Calculated properties

Ge₃N₄ [#176], structure type β-Si₃N₄, shear loading on (0001) parallel to [1̄21̄0], other σij = 0
functional: DFT (r2SCAN)
length of the most stretched Ge–N bond at 17.5% shear strain: 1.855 angstrom
length of the most stretched Ge–N bond at 21% shear strain: 1.867 angstrom
length of the most stretched Ge–N bond at 24.5% shear strain: 1.893 angstrom
length of the most stretched Ge–N bond at 24.9% shear strain: 1.903 angstrom